Formula  Space group  Case  Functional  Remark  Result
the aqueous cleavage of the Si-Ge bond of Si(OH)3-Ge(GeH3)3 (a cluster model of SiGe) by HF2⁻  -  3 further explicit waters, etchant at 1 mol/L, associative path  ωB97M-V/SMD//B3LYP-D4  this method missed its lab check; ωB97M-V's barriers for Ge and SiGe are far above those from measured etch rates  effective activation Gibbs energy at 25 °C (maximum rise above the lowest preceding minimum, reactants included) 50.7 kJ mol⁻¹; common logarithm of the transition-state theory (TST) rate per bond per second in 1 molar etchant at 25 °C 3.9; log10 k_Eyring (second order, per bond, k in L mol⁻¹ s⁻¹, dilute limit, 25 °C) 3.9
clean Rh(111)  -  ordered monolayer of the alkyne C14H26 (R-C≡CH → RCC* + ½ H2, R = dodecyl)  r2SCAN+rVV10 on rev-vdW-DF2 geometries  this kind of calculation missed its lab check  packing density with the lowest energy per molecule among 4.02, 4.6 and 5.36 4.02 molecules/nm²
Mo(CO)* dissociation to Mo* + CO* on the Mo/N-terminated (001) surface of β-Mo2N  -  -  r2SCAN+rVV10//rev-vdW-DF2  the same calculation in rev-vdW-DF2 missed its lab check; an earlier saddle may be higher  barrier height from the adsorbed reactant to the transition state 0.42 eV
the gas-phase ligand exchange SiCl3CH3 + Al(CH3)3 → SiCl2(CH3)2 + Al(CH3)2Cl  -  -  PW6B95-D3(BJ)//ωB97X-D3(BJ)  not checked against measurements  ΔH_rxn at 298 K -88.6 kJ mol⁻¹
alpha-AlF3  R-3c  Nb on Al's site  HSE06 hybrid DFT  less sure for a partly filled d or f shell; the host's gap may be too narrow  transition level ε(2+/1+) measured from the VBM 3.75 eV; transition level ε(2+/1+) measured down from the CBM 6.79 eV; transition level ε(1+/0) measured from the VBM 5.95 eV; donor ionization energy (1+/0) 4.59 eV; acceptor ionization energy (0/1-) 8.74 eV; transition level ε(0/1-) measured down from the CBM 1.80 eV
wurtzite ZnO containing 8.33 at.% cadmium relative to total cations  -  (0001) epitaxial film, -1% biaxial strain, alloy modeled by one Zn44Cd4O48 SQS  DFT (PBEsol)  not checked against measurements; the gap is narrow, which makes responses unsure  electromechanical coupling coefficient k_t² 5.7 %
hydroxylated anatase TiO2(001) surface (4.7 terminal OH/nm²)  -  surface O atom (bonded to Ti, and to Ti of the adsorbate; 0.4 Å above the adsorbate-free surface's top heavy atom) beside the adsorbed product of the step O-TiCl3* + H2O → O-TiCl2(OH)* + HCl (earlier: TiCl4 binds at O-H and loses Cl as HCl), coverage = 0.78/nm2  HSE06 ΔSCF on r2SCAN+rVV10 geometries  its lab check passed, but had no case like this; the real surface's full reconstruction is left out; the product may have lower forms  O 1s core-level binding energy (CLBE, from the surface's pre-adsorption vacuum level, aligned to one measured peak) 535.83 eV; O 1s chemical shift referenced to the substrate's own O 1s line 0.07 eV
Ti2AlN  P6_3/mmc, #194  point defect Ga_Ti  r2SCAN meta-GGA  not checked against measurements  defect formation energy of dissolved Ga, chemical potentials fixed by bulk Ga and bulk Ti 3.24 eV
interstitial F at the metastable form of the coincidence interface of RuAl(110) with O-terminated α-quartz SiO2(0001)  -  area per solute 1.26 nm², supercell with 10:6 surface cells, rotation angle 0°, in-plane strains in SiO2 of 1.1% and -1%  RPBE  the same calculation in r2SCAN missed its lab check; an idealized interface, with no sites tried inside the SiO2; the partner has distorted; the clean interface may be only metastable; the host has moments that may be an artifact; the interface was relaxed in a higher electronic state; the fracture surfaces are metastable; the conductor would break within itself first; the bare oxygen-rich face may have a lower form  Δ(2γ_int) per solute atom in the Rice-Wang model, solute on the RuAl fracture surface (negative = embrittling) -1.09 eV
bare TiN(100)  -  surface Ti atom (bonded to 5 N, and to In of the adsorbate; 0.1 Å below the adsorbate-free surface's top heavy atom; one of 2 alike) beside the adsorbed product of the step InMe2* → InMe* + Me* (earlier: InMe3 dissociates at its bond to Me), coverage 0.86 per nm²  RPBE ΔSCF on r2SCAN+rVV10 geometries  its lab check passed, but had no case like this; the program warned about the relaxation's electronic state; the product may have lower forms  Ti 2p3/2 chemical shift referenced to the substrate's own Ti 2p3/2 line -0.05 eV
amorphous In-Ga oxide (In:Ga = 2:1)  -  O atom (of a hydroxyl; neighbours In at 2.09 Å (which has 7 O), In at 2.19 Å (6 O), In at 2.36 Å (6 O); H at 1.006 Å; 1.01 Å from the defect) at interstitial H (charge +1; as a hydroxyl; nearest metals In at 2.3 Å, In at 2.5 Å, In at 2.8 Å, In at 2.8 Å and In at 2.8 Å)  HSE06 ΔSCF on r2SCAN geometries  a learned potential made the glass; without the cell's charged background, about 0.2 eV higher per unit of positive charge  O 1s binding energy relative to the average for oxygen in the defect-free film 0.82 eV
short-circuited Mo(110)/Pca2_1-HfO2(001)/Mo(110) heterostructure  -  8 cation planes thick, bcc Mo strained to fit the film, abrupt single-domain model, polarization counted from cubic fluorite, with 1 O added for each outermost cation at its top interface, at the top electrode  LDA on r2SCAN+rVV10 geometries  the same calculation in r2SCAN+rVV10 missed its lab check; includes any change in the interface's bonding  Φn(P away from electrode) − Φn(P toward electrode) 0.34 eV
monoclinic ZrO2  P21/c  Cr on Zr's site, charge +1, spin 1/2, about C1 symmetry, nucleus: O with 1 Cr at 2.03 Å and 3 Zr at 2.18 to 2.55 Å, 2.03 Å from the atom with the most spin  HSE06 hybrid DFT  -  isotropic part of the ¹⁷O hyperfine tensor 3.02 MHz; ¹⁷O anisotropic hfi parameter (A∥ − a)/2 -5.76 MHz; ¹⁷O quadrupolar coupling constant CQ -3.75 MHz; electric field gradient asymmetry parameter 0.04; spin density integrated over the atom's Voronoi cell -0.007 electrons; s-projected spin magnetization within the atom's PAW sphere -0.001 electrons
low quartz (SiO2)  -  Ge_Si-H_i, most stable geometry for each charge state  HSE06 hybrid DFT  not checked against measurements  ΔEf (q = -1, EF = E_VBM) at a hydrostatic volume change ΔV/V0 = -1.5% 116 meV; ΔEf (q = -1, EF = E_VBM) at a hydrostatic volume change ΔV/V0 = +1.5% -112 meV; formation energy at -2% (001) biaxial strain relative to the unstrained crystal, charge state -1, Fermi level at the valence band maximum 342 meV; formation energy at +2% (001) biaxial strain relative to the unstrained crystal, charge state -1, Fermi level at the valence band maximum -325 meV; ΔE_form (-1% strain, uniaxial stress ∥ [100], q = -1, EF at VBM, most stable orientation) 41 meV; ΔE_form (+1% strain, uniaxial stress ∥ [100], q = -1, EF at VBM, most stable orientation) -110 meV
IrAl  Pm-3m, #221  vacancy-mediated vanadium diffusion, replacing aluminum, with an aluminum-site vacancy as its partner  RPBE on r2SCAN geometries  not checked against measurements; activation energies built on it missed their lab check  3D migration barrier 3.05 eV; highest saddle-point energy for solute jumps, relative to the most stable solute–vacancy pair 3.05 eV
zinc-blende InP  F-43m  Be on In's site next to a vacancy of P, in its lowest form at each charge  HSE06 hybrid DFT  -  defect level E(+2/0) − Ev, hydrostatic strain with ΔV/V₀ = -1.5% 0.413 eV; defect level E(+2/0) − Ev, hydrostatic strain with ΔV/V₀ = +1.5% 0.625 eV; defect level (+2/0) above Ev with -2% biaxial strain in the (001) plane, in the energetically preferred orientation 0.276 eV; defect level (+2/0) above Ev with +2% biaxial strain in the (001) plane, in the energetically preferred orientation 0.505 eV; ε(+2/0) − E_VBM for the lowest-energy orientation under [110] uniaxial stress at -1% strain 0.406 eV; ε(+2/0) − E_VBM for the lowest-energy orientation under [110] uniaxial stress at +1% strain 0.510 eV
Al  Fm-3m  randomly placed Zr atoms on Al sites, 12.0 per 100 lattice sites  r2SCAN on PBEsol geometries  -  N(EF) 0.44 states/(eV atom)
single adatom of Bi at a step of type A (square microfacet) on Au(111)  -  -  transition-state theory on RPBE with r2SCAN+rVV10's prefactor  the same calculation in r2SCAN+rVV10 missed its lab check on barriers; only a scale, as the barrier is under 3 kT  intralayer hop rate per path on the terrace, 250 °C 1.2e+11 s⁻¹; intralayer hop rate per path on the terrace, 400 °C 2.2e+11 s⁻¹
reaction Ru(dmbd)(CO)3* → Ru(dmbd)(CO)2* + CO* on Ru(0001) precovered with 3.8 CO per nm²  -  1.59 nm² cell, dmbd: 2,3-dimethylbutadiene  RPBE//rev-vdW-DF2  a ligand is bound by another atom than usual; an adsorbed state may be short-lived; the top lies below the separated reactants or products  barrier height from the adsorbed reactant to the transition state -0.34 eV
interstitial H defect in the near-interface region of model 2 of the SiO2/Si(001) stack  -  interface 1, 1.4 Å deep in Si, 2 bonded Si neighbours when charged +1, 1 when charged -1  TASK  one site in one model; includes a wider rearrangement of the stack; the same calculation in HSE06 missed its lab check  defect level (+1/0) above EV of silicon 0.29 eV; defect level (0/-1) above EV of silicon 0.79 eV
SiO2 on (11-20) 4H-SiC  -  Si atom (bonded to 2 O at 1.64 to 1.68 Å, 1 C at 1.94 Å and 1 Si at 2.52 Å; 1.5 Å from the defect's centre; 0.9 Å into the amorphous SiO2 from the interface) at an O vacancy (charge 0; 2.2 Å into the amorphous SiO2 from the interface) in a stack  r2SCAN ΔSCF on HSE06 geometries  atoms' shifts narrowly missed their lab check; one small model of the interface; the frozen core made Si's shifts 12% too large in test molecules; includes this model's interface dipole  Si 2p core-level shift (CLS) referenced to the average binding energy inside the 4H-SiC with the defect absent 1.15 eV
SiMe3Cl adsorbed on bare α-Al2O3(1-102)  -  0.82 intact molecules per nm²  HSE06-D3//r2SCAN+rVV10  not checked against measurements; at best metastable, as a reacted form is lower in r2SCAN+rVV10  energy of adsorption, negative when adsorption is favorable -1.06 eV
F interstitial in amorphous In-Ga-Zn-O (In:Ga:Zn = 2:1:1)  -  total charge -1, fluoride configuration, F bonded 2.22 Å from one In and 2.23 Å from another  r2SCAN meta-GGA  a learned potential made the glass  highest local vibrational mode frequency of the defect (harmonic, frozen host) 344 cm-1; Bader charge of that F -0.81 e
Cu(P(CH3)3)(acac) adsorbed on Al/Cu-terminated η2-CuAl(001) (axes b < c < a)  -  acac: acetylacetonate  detailed balance with unit sticking on optB88-vdW//rev-vdW-DF2  the same calculation in rev-vdW-DF2 missed its lab check on binding energies  base-10 logarithm of the desorption rate constant in s⁻¹ at 200 °C -17.9; base-10 logarithm of the desorption rate constant in s⁻¹ at 300 °C -11.5; base-10 logarithm of the desorption rate constant in s⁻¹ at 400 °C -7.1